1. silicon, substitutional gallium impurity complexed with a substitutional zinc impurity, charge 0, spin 1/2, about Cs symmetry, nucleus: Si with 4 Si at 2.35 to 2.36 Å, 2.35 Å from the atom with the most spin, mean of 2 alike: DD-PBE0 on HSE06 geometries (remark: probably depends on the cell's size; the isotropic part lacks core polarization) isotropic hyperfine constant a(²⁹Si) -1.07 MHz, ²⁹Si anisotropic hyperfine parameter b (with A∥ = a + 2b) -3.66 MHz
2. 4H-silicon carbide, boron incorporated on the carbon sublattice complexed with a carbon interstitial, 4H polytype, charge 0, spin 1/2, on the quasi-cubic site of C, about Cs symmetry, nucleus: Si with 4 C at 1.91 to 1.94 Å, 2.49 Å from the atom with the most spin: DD-PBE0 on HSE06 geometries (remark: this charge is never the stable one; the isotropic part lacks core polarization) isotropic hyperfine constant a(²⁹Si) 6.92 MHz, ²⁹Si anisotropic hyperfine parameter b (with A∥ = a + 2b) -3.00 MHz